At the r2SCAN with HSE06 band edges level, Fe on Dy's site in DyBi2O4I (P4/mmm) (in the growth that favours it most) shows a formation energy (charge 0, Fermi level at VBM) of 1.84 eV and a formation energy (charge -1, Fermi level at VBM) of 3.44 eV. According to r2SCAN with HSE06 band edges, Co incorporated on the Mg sublattice (CoMg) in Mg$_5$ZnO$_6$ (C2/m, no. 12) (under growth conditions most conducive to the defect, on the 2a site at (0, 0, 0)) (remark: further charges may be stable) has a formation energy (charge +2, Fermi level at VBM) of -2.65 eV, a formation energy (charge +1, Fermi level at VBM) of -1.91 eV, a formation energy (charge 0, Fermi level at VBM) of 0.43 eV and a formation energy (charge -1, Fermi level at VBM) of 4.88 eV. At the r2SCAN+rVV10 with HSE06 band edges level, Si incorporated on the Al sublattice (SiAl) in Al$_2$BiSb (I-42d, no. 122) (optimal growth conditions for forming the defect) (remark: further charges may be stable) shows a formation energy (charge +1, Fermi level at VBM) of 0.60 eV, a formation energy (charge 0, Fermi level at VBM) of 1.78 eV, a formation energy (charge -1, Fermi level at VBM) of 2.86 eV and a formation energy (charge -2, Fermi level at VBM) of 4.55 eV. According to r2SCAN with HSE06 band edges, a H interstitial defect ($\mathrm{H_{i}}$) in stannite-type Cu$_2$ZnSnSe$_4$ (optimal growth conditions for forming the defect) has a formation energy (charge +1, Fermi level at VBM) of 1.19 eV, a formation energy (charge 0, Fermi level at VBM) of 1.79 eV and a formation energy (charge -1, Fermi level at VBM) of 2.74 eV.